Simulation summary

compound, space group, method, remark, energy relative to the composition-weighted average of YRe2SiC and LaRe2SiC in their Cmcm forms [meV atom⁻¹]
orthorhombic LaYRe4Si2C2, "Amm2, No. 38", PW91, doubtful: it includes the strain energy of another functional's geometry, 0.629